crystal; space group; functional; result
SrAgIrF₆; P3̄1c; r2SCAN meta-GGA; "n(Ag 4d) per atom summed over filled states 9.9; DOS-weighted average of E − E_VBM over occupied Ag 4d states -1.73 eV; n(Ir 5d) per atom summed over filled states 6.9; DOS-weighted average of E − E_VBM over occupied Ir 5d states -1.91 eV; n(F 2p) per atom summed over filled states 5.6; DOS-weighted average of E − E_VBM over occupied F 2p states -5.03 eV"
Cu5AlP; P4/mmm; r2SCAN meta-GGA; "n(Cu 3d) per atom summed over filled states 9.7; occupied Cu 3d band centre relative to EF -3.56 eV; n(Al 3p) per atom summed over filled states 2.9; occupied Al 3p band centre relative to EF -3.77 eV; n(P 3p) per atom summed over filled states 4.3; occupied P 3p band centre relative to EF -4.87 eV"
PdTeCl₂; P1̄; r2SCAN+rVV10; "n(Pd 4d) per atom summed over filled states 9.1; DOS-weighted average of E − E_VBM over occupied Pd 4d states -2.46 eV; n(Te 5s) per atom summed over filled states 1.9; DOS-weighted average of E − E_VBM over occupied Te 5s states -10.94 eV; n(Te 5p) per atom summed over filled states 3.5; DOS-weighted average of E − E_VBM over occupied Te 5p states -3.46 eV"
La₂NiAg₂; C2/m; r2SCAN meta-GGA; "n(La 5d) per atom summed over filled states 2.3; occupied La 5d band centre relative to EF -1.91 eV; n(La 4f) per atom summed over filled states 0.2; occupied La 4f band centre relative to EF -1.79 eV; n(Ni 3d) per atom summed over filled states 8.9; occupied Ni 3d band centre relative to EF -1.71 eV"
Tl₂Au₂PuSe₄; C2/m; r2SCAN+rVV10; "n(Tl 6s) per atom summed over filled states 1.9; DOS-weighted average of E − E_VBM over occupied Tl 6s states -4.81 eV; n(Tl 6p) per atom summed over filled states 1.0; n(Au 5d) per atom summed over filled states 9.6; DOS-weighted average of E − E_VBM over occupied Au 5d states -3.88 eV; n(Pu 6d) per atom summed over filled states 2.5"
Ba₃LaTi₄O₁₂; P4/mmm; r2SCAN+U; "n(Ti 3d) per atom summed over filled states 2.0; occupied Ti 3d band centre relative to EF -5.52 eV; n(O 2p) per atom summed over filled states 5.0; occupied O 2p band centre relative to EF -4.93 eV"
CaScGa₂Al₂; P3̄m1; r2SCAN meta-GGA; "n(Sc 3d) per atom summed over filled states 2.0; occupied Sc 3d band centre relative to EF -2.09 eV; n(Ga 4s) per atom summed over filled states 1.1; occupied Ga 4s band centre relative to EF -7.22 eV; n(Ga 4p) per atom summed over filled states 2.7; occupied Ga 4p band centre relative to EF -2.99 eV"
Sr₄Te₃S; P2/c; r2SCAN+rVV10; "n(Te 5s) per atom summed over filled states 1.8; DOS-weighted average of E − E_VBM over occupied Te 5s states -9.74 eV; n(Te 5p) per atom summed over filled states 5.4; DOS-weighted average of E − E_VBM over occupied Te 5p states -1.31 eV; n(S 3p) per atom summed over filled states 5.4; DOS-weighted average of E − E_VBM over occupied S 3p states -1.85 eV"